{"compound": "monoclinic AgNb3O8", "space_group": "Cm", "system": "P substitutional on O (PO) (site 7 of 8), on 1 of 24 sublattice sites", "method": "MACE-MPA-0+D3(BJ) (machine-learned potential)", "substitution energy E_sub [eV]": 5.70}
{"compound": "Ta8Ni", "space_group": "I4/mmm", "method": "SevenNet-l3i5 (machine-learned potential)", "Voigt–Reuss–Hill shear modulus [GPa]": 37.06, "Hill Young's modulus EH [GPa]": 105.2, "elastic stiffness constant C11 [GPa]": 253.1, "elastic stiffness constant C12 [GPa]": 196.7, "elastic stiffness constant C13 [GPa]": 197.4, "elastic stiffness constant C33 [GPa]": 276.6}
{"compound": "CaScHf2N4", "space_group": "Imma", "system": "(110) surface, 9.1 Å film", "method": "r²SCAN", "mean nearest-neighbor separation [Å]": 2.190, "film thickness measured between the outermost atomic centers [Å]": 7.332, "minimum distance between any two atoms [Å]": 2.062}
{"compound": "tetragonal Mg2PdSn2(001) surface", "space_group": "I4_1/amd", "system": "d_slab = 19.6 Å", "method": "r²SCAN", "surface energy per unit area [J/m^2]": 0.75}
{"compound": "orthorhombic Sc2Ru3Al(100) surface", "space_group": "Cmmm", "system": "d_slab = 8.7 Å", "method": "r²SCAN", "surface energy per unit area [J/m^2]": 2.14}
{"compound": "monoclinic Cu2Ru3O8(100) surface", "space_group": "C2/m", "system": "d_slab = 4.7 Å", "method": "r²SCAN", "remark": "doubtful", "theoretical energy gap [eV]": 0.00}
{"compound": "cubic KRbCoF6", "space_group": "F-43m", "method": "PBEsol+SOC", "net spin moment [μB per atom]": 0.11}
{"compound": "tetragonal Cu8Sn(001) surface", "space_group": "I4/mmm", "system": "d_slab = 5.6 Å", "method": "WC", "density of states within about 0.2 eV of the Fermi energy [states/eV per atom]": 0.356}